Simulation summary

Formula & Case & Functional & Remark & Result \\
\hline
bare W(110) & reaction Hf(MeCp)2Me2 → C14H19Hf* + H* (by C-H scission; Hf(MeCp)2Me2 = dimethylbis(methylcyclopentadienyl)hafnium) at a full inhibitor layer of acetylacetone (enol) (bound by Hacac → C5H7O2* + ½ H2; 2.7 per nm²), less one molecule per cell,, 1.48 nm² cell, gas at 10 Pa & transition-state theory on rev-vdW-DF2//r²SCAN+rVV10 & not checked against measurements; with estimated vibrations & Arrhenius activation energy of the reaction from the adsorbed state (250 °C) 0.85 eV; log10 of the rate constant of the reaction from the adsorbed state in s⁻¹ (250 °C) 4.9; log10 of the reverse rate constant in s⁻¹ (250 °C) 3.2; log10 of the reaction probability per collision (250 °C) -0.6 \\
bare TiN(100) & reaction Ru(EtCp)(NC4H4) → Ru(EtCp)* + NC4H4* (Ru(EtCp)(NC4H4) = (ethylcyclopentadienyl)(pyrrolyl)ruthenium), 1.16 nm² cell, gas at 10 Pa & transition-state theory on r²SCAN+rVV10 & this method missed its lab check on sticking probabilities; a higher saddle may lie on the way; a lower, reacted state exists; an approximate top, which may be no true saddle; with estimated vibrations & Arrhenius activation energy of the reaction from the adsorbed state (250 °C) 1.10 eV; log10 of the prefactor of the reaction from the adsorbed state in s⁻¹ (250 °C) 13.2; log10 of the rate constant of the reaction from the adsorbed state in s⁻¹ (250 °C) 2.6; log10 of the reverse rate constant in s⁻¹ (250 °C) -7.1; log10 of the reaction probability per collision (250 °C) -0.7 \\
amorphous HfO2 with 6.7 OH per nm² & reaction O-H* + LaCp3 → O-La(C5H5)2* + CpH (LaCp3 = tris(cyclopentadienyl)lanthanum) at a full inhibitor layer of butanethiol (bound by BuSH + OH* → C4H9S* + H2O; 3.3 per nm²), 1.19 nm² cell, gas at 10 Pa & transition-state theory on ωB97M-V//r²SCAN+rVV10 & not checked against measurements; one patch of a glass that a learned potential made; the inhibitors move aside, over an unknown barrier; with estimated vibrations & Arrhenius activation energy of the reaction from the adsorbed state (250 °C) 2.17 eV; log10 of the rate constant of the reaction from the adsorbed state in s⁻¹ (250 °C) -7.8; log10 of the reverse rate constant in s⁻¹ (250 °C) 7.4; log10 of the reaction probability per collision (250 °C) -12.6 \\
bare Cu(111) & reaction [C6H6N]* + Si(NCO)4 → NCO* + [C6H6N]Si(NCO)3 at a full inhibitor layer of aniline (bound by aniline → C6H6N* + ½ H2; 5.4 per nm²), 1.48 nm² cell, gas at 10 Pa & transition-state theory on optB88-vdW//r²SCAN+rVV10 & not checked against measurements; a higher saddle may lie on the way; a surface atom is drawn up, over an unknown barrier; an unconfirmed saddle; with estimated vibrations & Arrhenius activation energy of the reaction from the adsorbed state (250 °C) 1.78 eV; log10 of the rate constant of the reaction from the adsorbed state in s⁻¹ (250 °C) -5.4; log10 of the reverse rate constant in s⁻¹ (250 °C) 3.6; log10 of the reaction probability per collision (250 °C) -18.7 \\
amorphous SiO2 with 4.1 OH per nm² & reaction O-H* + MoO2Cl2 → O-MoO2Cl* + HCl at a full inhibitor layer of (dimethylamino)dimethyl(3,3,3-trifluoropropyl)silane (bound by SiMe2(C2H4CF3)(NMe2) + H* → SiC5H10F3* + C2H7N; 2.1 per nm²), 1.45 nm² cell, gas at 10 Pa & transition-state theory on optB88-vdW//r²SCAN+rVV10 & not checked against measurements; an unconfirmed saddle; one patch of a glass that a learned potential made; the slab has a lower form; with estimated vibrations & Arrhenius activation energy of the reaction from the adsorbed state (400 °C) 0.79 eV; log10 of the rate constant of the reaction from the adsorbed state in s⁻¹ (400 °C) 5.7; log10 of the reverse rate constant in s⁻¹ (400 °C) 11.5; log10 of the reaction probability per collision (400 °C) -6.9 \\
bare Ru(0001) surface & reaction Rh(acac)3 → C15H20O6Rh* + H* (by C-H scission; Rh(acac)3 = tris(acetylacetonato)rhodium) at a full inhibitor layer of aniline (bound by aniline → C6H6N* + ½ H2; 1.9 per nm²), less one molecule per cell,, in-plane cell area 1.57 nm², pressure of the gas 10 Pa & transition-state theory on rev-vdW-DF2//r²SCAN+rVV10 & not checked against measurements; with estimated vibrations & Arrhenius activation energy of the reaction from the adsorbed state (250 °C) 0.26 eV; log10 of the rate constant of the reaction from the adsorbed state in s⁻¹ (250 °C) 10.6; log10 of the reverse rate constant in s⁻¹ (250 °C) 7.4; log10 of the reaction probability per collision (250 °C) 0.0 \\